Calculations on a vacancy–vacancy defect pair (V_N–V_Al) in 2H-AlN (charge +1, spin 1/2, about C1 symmetry, nucleus: Al with 4 N at 1.87 to 1.89 Å, 1.88 Å from the atom with the most spin) with r2SCAN on HSE06 geometries yield a ²⁷Al nuclear quadrupole coupling constant (NQCC) of 3.23 MHz and an atomic spin population (Voronoi partitioning) of 0.002 electrons.

Calculations on interstitial O in α-Al2O3 in R-3c (charge -1, spin 1/2, about C2 symmetry, nucleus: Al with 6 O at 1.86 to 1.99 Å, 2.78 Å from the atom with the most spin, mean of 2 alike) with HSE06 (remark: this charge is never the stable one; the sign means little, as η is near 1) yield a ²⁷Al nuclear quadrupole coupling constant (NQCC) of -1.23 MHz and an EFG asymmetry parameter η of 0.91.